amorphous Al2O3 with 7.2×10¹⁴ OH/cm², reaction O-H* + ZnEt2 → O-ZnEt* + C2H6 (first ligand exchange), 1.11 nm² cell / RPBE//r2SCAN+rVV10 (remark: r2SCAN+rVV10 missed its lab check on barriers; one patch of a glass that a learned potential made) / activation energy from the adsorbed state 0.27 eV / saddle-point energy relative to the separated reactants 0.72 eV / Ea,rev (from adsorbed products) 1.66 eV / maximum uphill energy along the full pathway through desorption, from any state to any later one 0.72 eV
fivefold-coordinated site on GaF3(01-12), ligand transfer F* + GeCl4 → Cl* + GeFCl3, which hands Cl to a top Ga atom (originally bonded to 5 F), 2.01 nm² cell / HSE06-D3(BJ)//r2SCAN+rVV10 (remark: r2SCAN+rVV10 missed its lab check on barriers) / activation energy from the adsorbed state 0.30 eV / transition-state energy vs. reactants at infinite separation -0.38 eV / reverse activation barrier relative to the adsorbed products 0.21 eV
alpha-cristobalite SiO2 (101) surface, single silanol coverage 4.9 /nm², reaction O-Fe(iPr-amd)* + H2O → O-Fe(OH)* + HiPr-amd (co-reactant's ligand exchange; following O-H* + Fe(iPr-amd)2 → O-Fe(iPr-amd)* + HiPr-amd; the grafted Fe is bonded to one O and one OH of the surface; iPr-amd = N,N'-diisopropylacetamidinato), 1.63 nm² cell / HSE06-D3(BJ)//r2SCAN+rVV10 (remark: r2SCAN+rVV10 missed its lab check on barriers; a higher saddle may lie on the way; a lower path may exist) / activation energy from the adsorbed state 0.71 eV / saddle-point energy relative to the separated reactants -0.08 eV / Ea,rev (from adsorbed products) 0.91 eV / maximum uphill energy along the full pathway through desorption, from any state to any later one 1.81 eV
rutile GeO2(110) covered by 5.6 terminal F and 5.6 bridging F atoms per nm², etch step *GeF + *O + HF(g) + HF(g) → *GeF-F + *O-H + HF(g) (HF splitting its H-F bond over GeF and O, with a second HF as the proton's relay), 1.07 nm² cell / rev-vdW-DF2//r2SCAN+rVV10 (remark: not checked against measurements; other bonds change too; sensitive to the slab's thickness) / activation energy from the adsorbed state 2.21 eV / relative TS energy (separated reactants = 0) 1.57 eV / Ea,rev (from adsorbed products) 0.62 eV
Ge(110), with one H on each top Ge atom, etch step F2(g) → F (on a further Ge) + F (on a further H), with the surface's Ge-Ge and Ge-H parted, which frees HF, with the surface's Ge-Ge formed (the first reaction of F2 near the Ge-Ge back bond of (*Ge)(*GeH)GeF2; once the site has reacted with 1 HF), 1.36 nm² cell / HSE06-D3(BJ)//r2SCAN+rVV10 (remark: r2SCAN+rVV10 missed its lab check on barriers; another bond may react more easily; its electronic state is in doubt; the saddle may be that of another motion) / activation energy from the adsorbed state 0.01 eV / relative TS energy (separated reactants = 0) -0.05 eV / energy barrier for the reverse reaction 5.23 eV / overall reaction barrier, taken as the greatest climb from any state to one after it 0.01 eV
H-passivated InN(0001), except at the reaction site, reaction Ga(C2H5)3(g) + NH2* → NH(Ga(C2H5)2)* + C2H6(g) (exchange with a surface group; the two bonds swap partners) at a surface In atom, H on three top atoms in four, a neighbouring In bears H, 1.30 nm² cell / HSE06-D3(BJ)//r2SCAN+rVV10 (remark: not checked against measurements; a higher saddle may lie on the way; a lower path may exist; the saddle covers only a later part of the step; the surface rearranged as it relaxed) / Ea from the start of the path 1.90 eV / saddle-point energy relative to the separated reactants -0.87 eV
dimerized silicon (100)-(2×1) with one Si–H bond per dimer atom, reaction Si-H* + Ti(OMe)4 → Si-Ti(OMe)3* + MeOH (ligand exchange on a hydrogen-ended surface), 1.18 nm² cell / rev-vdW-DF2//r2SCAN+rVV10 (remark: not checked against measurements) / activation energy from the adsorbed state 1.15 eV / relative energy of the TS (separated reactants = 0) 0.63 eV / activation barrier for the reverse reaction, starting from the adsorbed products 0.62 eV / maximum rise in energy from any state to a later one on the full reaction and desorption profile 1.15 eV
organosilicate glass (SiCOH) with 25% of its bridges as Si-CH2-Si (Si32C16O48H32 model), reaction Si-C + H2S → Si-SH + H-C of one molecule with one Si-C bond, at the bond with the lowest transition state found / r2SCAN+rVV10 (remark: barely checked against measurements; the glass is a bond-switching model; probably about 0.2 eV too low, to judge by coupled cluster on molecules) / activation energy Ea from the lowest-energy pre-reaction state at the bond 2.36 eV
TiN(111), with a full layer of NH in the places of the next N, reaction N-H* + TiF4 → N-TiF3* + HF (first ligand exchange), 0.93 nm² cell / RPBE//r2SCAN+rVV10 (remark: r2SCAN+rVV10 missed its lab check on barriers; a higher saddle may lie on the way; the saddle covers only a later part of the step) / Ea from the start of the path 0.49 eV / saddle-point energy relative to the separated reactants 0.58 eV / maximum uphill energy along the full pathway through desorption, from any state to any later one 0.58 eV
otherwise clean InSb(110), reaction AsH2C(CH3)3(g) + CH3* → AsHC(CH3)3* + CH4(g) (exchange with a surface group; the molecule's H atom bonds to the surface group's C atom, and the rest of the molecule stays on the surface) at a surface In atom, a neighbouring Sb bears H, 1.80 nm² cell / HSE06-D3(BJ)//r2SCAN+rVV10 (remark: not checked against measurements) / activation energy from the adsorbed state 1.17 eV / saddle-point energy relative to the separated reactants -0.01 eV / Ea,rev (from adsorbed products) 1.43 eV
β-Si3N4(0001) surface terminated with 6.0 F and 6.0 NH per nm², ligand transfer F* + AlCl(CH3)2 → CH3* + AlFCl(CH3), which hands CH3 to a top Si atom (originally bonded to 3 N and 1 F), 1.50 nm² cell / HSE06-D3(BJ)//r2SCAN+rVV10 (remark: r2SCAN+rVV10 missed its lab check on barriers; a higher saddle may lie on the way) / activation energy from the adsorbed state 1.83 eV / transition-state energy vs. reactants at infinite separation 0.86 eV / reverse activation barrier relative to the adsorbed products 1.72 eV / effective activation energy Ea,eff (largest uphill climb from any state to a later one, desorption included) 1.83 eV
amorphous Zr2Al2O7, reaction Al-O + H2 → Al-H + H-O of one molecule with one Al-O bond, at one 1.73 Å bond picked as typical, with the attacked Al bonded to 4 O, and the leaving O to 2 Al and 1 Zr at angles of 117° and 130° to the bond / PBE0-D3(BJ) on r2SCAN+rVV10 geometries (remark: barely checked against measurements; a learned potential made the glass; other bonds change too; probably about 0.2 eV too low, to judge by coupled cluster on molecules; the search is unsure in glasses with a metal; includes the molecule's move from another atom, where it may react more easily; the attacked bond doesn't fully break) / activation energy Ea from the lowest-energy pre-reaction state at the bond 0.91 eV
hydroxylated β-Ga2O3(010), with 5.8 terminal OH and 5.8 bridging OH per nm², reaction O-H* + SnCl4 → O-SnCl3* + HCl (first ligand exchange), 1.37 nm² cell / ωB97M-V//r2SCAN+rVV10 (remark: r2SCAN+rVV10 missed its lab check on barriers) / activation energy from the adsorbed state 1.38 eV / saddle-point energy relative to the separated reactants -0.43 eV / Ea,rev (from adsorbed products) 0.14 eV
Si0.5Ge0.5(100)-(2×1):H surface (one H per dimer atom), reaction Si-H* + SiCl4 → Si-SiCl3* + HCl (ligand exchange on a hydrogen-ended surface), 1.22 nm² cell / ωB97M-V//r2SCAN+rVV10 with a CCSD(T) cluster correction (remark: not checked against measurements; one random arrangement of the alloy) / activation energy from the adsorbed state 2.19 eV / saddle-point energy relative to the separated reactants 1.81 eV / Ea,rev (from adsorbed products) 1.62 eV / maximum uphill energy along the full pathway through desorption, from any state to any later one 2.19 eV
OH/H2O-terminated GaN(0001) in a 3:1 ratio over all outermost Ga atoms, reaction O-H* + Ti(NMe2)4 → O-Ti(NMe2)3* + HNMe2 (first ligand exchange), 1.05 nm² cell / RPBE//r2SCAN+rVV10 (remark: r2SCAN+rVV10 missed its lab check on barriers; a higher saddle may lie on the way; other bonds change too; the polar slab has an unscreened field; the saddle covers only a later part of the step; the saddle may be that of another motion) / energy barrier from a local minimum to a saddle point, largest along the path 0.43 eV / saddle-point energy relative to the separated reactants 1.11 eV
GaAs(110) with Ga-OH and As-H surface groups, one on each top Ga and As atom, reaction O-H* + ZnEt2 → O-ZnEt* + C2H6 (first ligand exchange), 1.35 nm² cell / HSE06-D3(BJ)//r2SCAN+rVV10 (remark: r2SCAN+rVV10 missed its lab check on barriers) / activation energy from the adsorbed state 0.80 eV / saddle-point energy relative to the separated reactants -0.09 eV / Ea,rev (from adsorbed products) 1.59 eV / maximum uphill energy along the full pathway through desorption, from any state to any later one 0.80 eV
hydroxylated monoclinic HfO2(-111) with 2.3×10¹⁴ cm⁻² terminal and 2.3×10¹⁴ cm⁻² bridging OH groups, reaction Cr(CO)6 → Cr(CO)5* + CO (neutral ligand's displacement), 1.31 nm² cell / HSE06-D3(BJ)//r2SCAN+rVV10 (remark: not checked against measurements; a more strongly bound state lies off this path; the barrier may be largely the molecule's release from another site) / activation energy from the adsorbed state 1.58 eV / maximum uphill energy along the full pathway through desorption, from any state to any later one 1.58 eV
otherwise clean InP(111)A-(2×2), reaction AsH2C(CH3)3(g) + Cl* → AsHC(CH3)3* + HCl(g) (exchange with a surface group; the molecule's H atom bonds to the surface group's Cl atom, and the rest of the molecule stays on the surface) at a surface In atom, a neighbouring P bears H, 1.80 nm² cell / HSE06-D3(BJ)//r2SCAN+rVV10 (remark: not checked against measurements) / activation energy from the adsorbed state 1.36 eV / saddle-point energy relative to the separated reactants 0.25 eV / Ea,rev (from adsorbed products) 0.02 eV / maximum uphill energy along the full pathway through desorption, from any state to any later one 1.64 eV
OH-terminated anatase TiO2(001) with 4.7 terminal OH groups per nm², reaction O-H* + SiH2Cl2 → O-SiH2Cl* + HCl (first ligand exchange), 1.28 nm² cell / r2SCAN+rVV10 (remark: this method missed its lab check on barriers; a more strongly bound state lies off this path; other bonds change too; the saddle covers only part of the step) / activation energy from the adsorbed state 0.44 eV
clean (110) surface of GaAs, reaction Ga(CH3)3(g) → Ga(CH3)2* + CH3* (dissociative adsorption; Ga(CH3)2 goes to the Sb atom and CH3 to the Ga atom) at two bonded surface atoms (bare Ga and bare Sb), 1.35 nm² cell / rev-vdW-DF2//r2SCAN+rVV10 (remark: r2SCAN+rVV10 missed its lab check on barriers) / activation energy from the adsorbed state 0.25 eV / saddle-point energy relative to the separated reactants -0.40 eV / activation energy for the back reaction 0.55 eV / effective energy barrier (largest climb from any state to any later state on the path) 0.25 eV
fluorinated wurtzite ZnO(10-10) with 11.9 F/nm², ligand transfer F* + SiBr(CH3)3 → Br* + SiF(CH3)3, which hands Br to a top Zn atom (originally bonded to 4 F and 1 O), 1.34 nm² cell / RPBE//r2SCAN+rVV10 (remark: r2SCAN+rVV10 missed its lab check on barriers; the barrier may be largely the molecule's release from another site; the surface is metastable, as it has a lower form) / activation energy from the adsorbed state 1.34 eV / transition-state energy vs. reactants at infinite separation 1.15 eV / reverse activation barrier relative to the adsorbed products 0.90 eV
H-passivated diamond(111), reaction SiH3(g) + H* → SiH4(g) (abstraction by a radical) at a surface C atom, 0.88 nm² cell / HSE06-D3(BJ)//r2SCAN+rVV10 (remark: r2SCAN+rVV10 missed its lab check on barriers) / activation energy from the adsorbed state 0.63 eV / saddle-point energy relative to the separated reactants 0.40 eV / Ea,rev (from adsorbed products) 0.12 eV / maximum uphill energy along the full pathway through desorption, from any state to any later one 0.70 eV
otherwise clean InAs(111)B-2×2, reaction C2H5* → H* + C2H4(g) (β-hydride elimination; the group's β H atom goes to a surface As atom that is bonded to its site) at two atoms of one trimer (As-C2H5 and bare As), 1.92 nm² cell / RPBE//r2SCAN+rVV10 (remark: not checked against measurements; a higher saddle may lie on the way; other bonds change too; the forward barrier counts from a state in which a bond has already changed; the saddle covers only part of the step; the surface rearranged as it relaxed) / Ea from the start of the path 1.59 eV / Ea,rev (from adsorbed products) 0.54 eV
bare Al(111), reaction SiH4 → SiH3* + H* (dissociative adsorption), 1.10 nm² cell / RPBE//r2SCAN+rVV10 (remark: r2SCAN+rVV10 missed its lab check on barriers; a barrierless path may exist; a higher saddle may lie on the way) / activation energy from the adsorbed state 0.88 eV / saddle-point energy relative to the separated reactants 0.96 eV / activation energy for the back reaction 0.40 eV / effective energy barrier (largest climb from any state to any later state on the path) 0.96 eV
hydroxylated ZrO2(-111) (monoclinic) bearing 2.3 terminal OH/nm², 2.3 bridging OH/nm² and 2.3 H2O/nm², etch step *Zr + *OH + HF(g) + HF(g) → *Zr-F + HF(g) + H2O(g) (HF turning OH into H2O, with a second HF as the proton's relay), 1.33 nm² cell / rev-vdW-DF2//r2SCAN+rVV10 (remark: not checked against measurements; a higher saddle may lie on the way; a lower path may exist; the saddle covers only a later part of the step) / reaction barrier relative to the initial structure of the pathway 0.24 eV / relative TS energy (separated reactants = 0) -1.57 eV / largest forward energy span between any two states of the reaction profile, including desorption 1.34 eV
adsorbate-free Si0.75Ge0.25(001)-(2×1) with its in-plane lattice constrained to that of Si (−1.0%), reaction Ga (adatom) + Si (top layer) → Ga (top layer) + Si (adatom) (an adatom's exchange into the top layer), 2.36 nm² cell / HSE06-D3(BJ)//r2SCAN+rVV10 (remark: not checked against measurements; a bare dimer is flat rather than buckled in some state; one random arrangement of the alloy) / activation energy barrier (Ea) 1.41 eV / activation energy for the back reaction 0.82 eV
bare amorphous InGaZnO4, reaction N2H4 → NHNH2* + H* (dissociative adsorption), 1.16 nm² cell / HSE06-D3(BJ)//r2SCAN+rVV10 (remark: r2SCAN+rVV10 missed its lab check on barriers; a lower path may exist; one patch of a glass that a learned potential made) / activation energy from the adsorbed state 1.14 eV / relative energy of the TS (separated reactants = 0) -0.93 eV / backward energy barrier 0.29 eV
hydroxylated (0001) slab of hexagonal La2O3 bearing 10.0 OH per square nanometer of surface, reaction O-H* + O-AlMeCl* → (O)2AlCl* + CH4 (later ligand exchange; following O-H* + AlMe2Cl → O-AlMeCl* + CH4; the grafted Al is bonded to one O and one OH of the surface), 1.20 nm² cell / rev-vdW-DF2//r2SCAN+rVV10 (remark: r2SCAN+rVV10 missed its lab check on barriers) / activation energy barrier (Ea) 1.76 eV / Ea,rev (from adsorbed products) 0.93 eV
adsorbate-free MgO(100), ligand transfer O* + PF5 → O-PF4* + F*, which hands F to a top Mg atom (originally bonded to 5 O), 1.41 nm² cell / ωB97M-V//r2SCAN+rVV10 (remark: not checked against measurements; a higher saddle may lie on the way; a lower path may exist; the saddle covers only part of the step; the saddle may be that of another motion) / activation energy from the adsorbed state 2.52 eV / transition-state energy vs. reactants at infinite separation -0.33 eV
MgF2(110), ligand transfer F* + AlCl(CH3)2 → CH3* + AlFCl(CH3), which hands CH3 to a top Mg atom (originally bonded to 5 F), 1.58 nm² cell / rev-vdW-DF2//r2SCAN+rVV10 (remark: r2SCAN+rVV10 missed its lab check on barriers; a higher saddle may lie on the way; a lower path may exist; the barrier may be largely the molecule's release from another site; the saddle may be that of another motion) / activation energy from the adsorbed state 1.63 eV / transition-state energy vs. reactants at infinite separation -0.06 eV / reverse activation barrier relative to the adsorbed products 0.36 eV